Q: What does SCAN+rVV10 give for the neutral Li interstitial in Pb$_{3}$SnSe$_{4}$ in I4/mmm (32-atom cell, from the pure elements) (remark: doubtful: it includes the strain energy of another functional's geometry)?
A: The defect formation enthalpy ΔH$_{f}$ is -0.7 eV.

Q: What does HSE06 give for a neutral S vacancy (next to 3 W) in WMo$_{3}$S$_{4}$Te$_{4}$ in P-6m2 (48-atom cell, from the pure elements) (remark: doubtful: it includes the strain energy of another functional's geometry)?
A: The defect formation enthalpy ΔH$_{f}$ is 4.0 eV.

Task: estimate the MACE-MPA-0+D3(BJ) (machine-learned potential) result for a neutral P interstitial in In3N2P in P1 (24-atom cell, from the pure elements).
Answer: defect formation enthalpy ΔH$_{f}$ 1.6 eV

Q: What does OFR2 give for a neutral Se vacancy in Ag$_{3}$VSe$_{4}$ in P-43m (32-atom cell, from the pure elements) (remark: doubtful: it includes the strain energy of another functional's geometry)?
A: The defect formation enthalpy ΔH$_{f}$ is 2.0 eV.

Task: estimate the PBEsol result for a neutral Au vacancy in Ti$_{5}$Au$_{2}$Al in I4/mmm (32-atom cell, from the pure elements).
Answer: defect formation enthalpy ΔH$_{f}$ 2.2 eV

Q: What does optPBE-vdW give for a neutral Al-on-In antisite (site 2 of 2) in InAl$_{2}$As$_{3}$ in P1 (24-atom cell, from the pure elements) (remark: doubtful: it includes the strain energy of another functional's geometry)?
A: The defect formation enthalpy ΔH$_{f}$ is -1.0 eV.

Task: estimate the MS-PBEl result for a neutral Ag-on-Sb antisite in RbNaAgSb in P21/m (32-atom cell, from the pure elements) (remark: doubtful: it includes the strain energy of another functional's geometry).
Answer: defect formation enthalpy ΔH$_{f}$ 2.6 eV

Q: What does PET-OMat-S+D3(BJ) (machine-learned potential) give for a neutral Mg-on-Ge antisite in MgAg$_{2}$GeTe$_{4}$ in I-42m (32-atom cell, from the pure elements)?
A: The defect formation enthalpy ΔH$_{f}$ is -0.8 eV.

Task: estimate the PBEsol result for a neutral Al vacancy in Heusler HfCu$_{2}$Al (32-atom cell, from the pure elements).
Answer: defect formation enthalpy ΔH$_{f}$ 3.1 eV

Q: What does HSE06 give for a neutral Pd-on-Hf antisite in HfPdCu in P4/nmm (24-atom cell, from the pure elements) (remark: doubtful: it includes the strain energy of another functional's geometry)?
A: The defect formation enthalpy ΔH$_{f}$ is 1.8 eV.

Task: estimate the HSE06 result for a neutral Pd interstitial in HfPd5Zn in P4/mmm (28-atom cell, from the pure elements) (remark: doubtful: it includes the strain energy of another functional's geometry).
Answer: defect formation enthalpy ΔH$_{f}$ 0.0 eV

Task: estimate the r2SCAN result for a neutral Ta vacancy in Hf$_{2}$TaMoSi$_{2}$ in Pmc2$_{1}$ (24-atom cell, from the pure elements).
Answer: defect formation enthalpy ΔH$_{f}$ 3.5 eV

Q: What does optB88-vdW give for a neutral Ni vacancy in Y$_{2}$IrNi in Fm-3m (32-atom cell, from the pure elements) (remark: doubtful: it includes the strain energy of another functional's geometry)?
A: The defect formation enthalpy ΔH$_{f}$ is 0.4 eV.

Task: estimate the SevenNet-0+D3(BJ) (machine-learned potential) result for a neutral O vacancy in CaBi2O6 in P-31m (27-atom cell, from the pure elements).
Answer: defect formation enthalpy ΔH$_{f}$ 1.6 eV

Task: estimate the HSE06 result for a neutral Cd-on-Hg antisite (site 4 of 6) in CdHg6Te7 in P1 (28-atom cell, from the pure elements) (remark: doubtful: it includes the strain energy of another functional's geometry).
Answer: defect formation enthalpy ΔH$_{f}$ -0.6 eV

Q: What does PET-OMat-S (machine-learned potential) give for a neutral As vacancy in La8PtAs3Te4 in R-3m (32-atom cell, from the pure elements)?
A: The defect formation enthalpy ΔH$_{f}$ is 3.9 eV.